r²SCAN+rVV10 run on unsupported (112̄0) film of hexagonal (P-3m1) La₂O₃, 9 cation layers thick, clean slab, indexed to a 3.9 × 3.9 × 6.1 Å bulk cell (remark: not checked against measurements) finished: ECoN in cation layer 1 from the surface (mean of both sides) = 4.1, ECoN in cation layer 2 from the surface (mean of both sides) = 6.4, ECoN in cation layer 3 from the surface (mean of both sides) = 6.1, ECoN in cation layer 4 from the surface (mean of both sides) = 5.9, ECoN in cation layer 5 from the surface (mean of both sides) = 6.0